Computed values

NbW(001) surface in P4/nmm, tetragonal, slab thickness = 6.5 Å by HSE -> work function 4.0 eV
NbW4MoC6 in P-6m2, hexagonal, neutral tungsten vacancy defect (site 2 of 2), 48-site supercell by HSE -> mean density of states in a window of roughly ±0.4 eV centred on EF 0.201 states/eV per atom
Zr2TiSn2Se10 in C2/m, monoclinic, nanosheet, layer count 1 by rVV10 -> cleaving energy 0.4 J/m2
K4BeAs2 in R-3m, rhombohedral, neutral beryllium vacancy defect, 49-site supercell, all Δμ = 0 relative to the elemental phases by r²SCAN -> formation energy E_f 1.5 eV
tetragonal lead(II) titanate in P4mm, tetragonal, substitutional iridium on the lead site, 1 of 8 replaced by r²SCAN -> unit-cell edge length a 3.869 Å
pyroxene CaZnGe2O6, substitutional gallium on the germanium site, 1 of 8 replaced by DD-RSH-CAM -> calculated energy of the lowest unoccupied state relative to the highest occupied state 3.502 eV, M_tot per cell 1 Bohr magnetons, maximum local spin moment 0.803 Bohr magnetons
Fe6Sn in C2/m, monoclinic by r²SCAN -> mean density of states in a window of roughly ±0.4 eV centred on EF 0.560 states/eV per atom, DOS spin polarization near EF -39.67 %, maximum local spin moment 2.781 Bohr magnetons
CsAlCl4 (caesium tetrachloroaluminate) in Pnma, orthorhombic, (100) surface, slab thickness = 17.5 Å by PBEsol+D3 (remark: doubtful: it includes the strain energy of another functional's geometry) -> surface energy 0.2 J/m2
NaO (disodium peroxide) in P63/mmc, hexagonal, neutral copper interstitial defect, 32-site supercell by r²SCAN -> maximum host-atom displacement 1.187 Å
NaAsS2(100) surface in C2/c, monoclinic, slab thickness = 13.2 Å by r2SCAN+rVV10 -> CBM depth below vacuum 3.5 eV
Mg4Y5Zn in P4/mmm, Ca substituting for Y (site 2 of 3), 20% Ca by HSE -> mean density of states in a window of roughly ±0.4 eV centred on EF 0.744 states/eV per atom
Y2Ni3Cu in P63/mmc, hexagonal by r²SCAN -> mean density of states in a window of roughly ±0.4 eV centred on EF 0.571 states/eV per atom
BaMoF6(11-20) surface in R-3m, rhombohedral, slab thickness = 11.2 Å by r²SCAN -> mean nearest-neighbour (NN) spacing 2.054 Å, vertical distance between the film's topmost and bottommost nuclei 10.14 Å, minimum distance between any two atoms 1.913 Å
AlTiSiN(10-10) surface in P63mc, hexagonal, slab thickness = 4.9 Å by r²SCAN (remark: doubtful: a label or description may not fit the structure that was computed) -> CBM depth below vacuum 3.8 eV
YSi (yttrium monosilicide) in Cmcm, orthorhombic by MACE-MPA-0 (machine-learned potential) -> VRH shear modulus G 61.89 GPa, E_Hill 146.4 GPa, Poisson's ratio (Voigt–Reuss–Hill average) 0.183, vL (polycrystal) 5.993 km s⁻¹, shear sound speed (polycrystalline) 3.733 km s⁻¹, elastic Debye temperature θD 437.9 K
LiCrBr4 in P2/m by TASK (remark: doubtful) -> reciprocal of the direction-averaged inverse hole effective mass 1.328 m₀